DFT results

| compound | space group | system | functional | result |
|---|---|---|---|---|
| rutile SnO2 | P42/mnm | C on Sn's site, neutral, C relaxed off the site, like an interstitial beside a vacancy | HSE06 | interatomic distance from C to each of its 2 nearest O among the neighbours of C and of its original site 1.29 Å; k_stretch(C–O) for the 2 nearest O neighbouring C or its starting site 32.1 eV/Å²; d(C–O) for the 3rd closest O neighboring C or its starting site 1.30 Å; C–O stretching force constant for the 3rd nearest O among the neighbors of C and of its initial site 28.6 eV/Å²; d(C–O) for the 4th–5th nearest O atoms among those neighbouring C or its original site 2.92 Å; C–O stretching force constant for the 4th to 5th nearest O among the neighbors of C and of its initial site -0.8 eV/Å² |
| monoclinic gallium oxide | - | carbon on the oxygen site (C_O), neutral defect, C relaxed away from the ideal threefold O position shared by two Ga-centered tetrahedra | HSE06 | minimum carbon–oxygen separation within the combined coordination environment of C and its starting site 1.58 Å; longitudinal spring constant between carbon and its nearest oxygen atom among the neighbors of its relaxed and initial positions 7.1 eV/Å²; interatomic distance from C to each of its 2 nearest Ga among the neighbours of C and of its original site 1.94 Å; k_stretch(C–Ga) for the 2 nearest Ga neighbouring C or its starting site 12.6 eV/Å²; d(C–Ga) for the 3rd closest Ga neighboring C or its starting site 1.98 Å; C–Ga stretching force constant for the 3rd nearest Ga among the neighbors of C and of its initial site 11.2 eV/Å² |
| baddeleyite (zirconia) | - | carbon on the zirconium site (C_Zr), charge-neutral defect, C relaxed from the lattice site to an interstitial-like position next to a vacancy | HSE06 | minimum carbon–oxygen separation within the combined coordination environment of C and its starting site 1.25 Å; longitudinal spring constant between carbon and its nearest oxygen atom among the neighbors of its relaxed and initial positions 40.8 eV/Å²; carbon–oxygen separation (2nd closest O atom neighbouring C or its initial position) 1.28 Å; k_stretch(C–O) for the 2nd nearest O neighbouring C or its starting site 39.4 eV/Å²; d(C–O) for the 3rd closest O neighboring C or its starting site 1.33 Å; C–O stretching force constant for the 3rd nearest O among the neighbors of C and of its initial site 31.6 eV/Å² |
| α-Al2O3 | R-3c | C on O's site, charge +4, C relaxed off the site, like an interstitial beside a vacancy | r2SCAN | interatomic distance from C to each of its 2 nearest O among the neighbours of C and of its original site 1.33 Å; k_stretch(C–O) for the 2 nearest O neighbouring C or its starting site 28.9 eV/Å²; interatomic distance from C to each of its 2 nearest Al among the neighbours of C and of its original site 2.81 Å; k_stretch(C–Al) for the 2 nearest Al neighbouring C or its starting site 0.6 eV/Å²; C···Al contact distance for the 3rd to 4th closest of the Al atoms adjacent to C or to its site before relaxation 2.88 Å; C–Al stretching force constant for the 3rd to 4th nearest Al among the neighbors of C and of its initial site 0.5 eV/Å² |